| compound | case | functional | remark | result |
|---|---|---|---|---|
| hydroxylated monoclinic ZrO2(-111), with 4.5 bridging OH per nm² | surface Zr atom (bonded to 6 O; 1.8 Å below the adsorbate-free surface's top heavy atom) beside intact adsorbed GaEt3, coverage 0.75 per nm² | HSE06 ΔSCF on r²SCAN+rVV10 geometries | its lab check passed, but had no case like this; a bond of the surface opens; less sure for a transition metal in a compound | Zr 3d5/2 relative binding energy (substrate line set to zero) 0.06 eV |
| NH2- and NH-covered beta-phase Si3N4(0001) (6.0 and 6.0 per nm², respectively) | Zr atom (in a molecule with no bond to the surface; bonded to 4 N) of intact adsorbed Zr(NMe2)4, 0.67 nm⁻² coverage | PBEsol ΔSCF on r²SCAN+rVV10 geometries | not checked against measurements; less sure for a transition metal in a compound | Zr 3d5/2 BE shift from Zr bonded to 4 N in gaseous Zr(NMe2)4 -0.62 eV |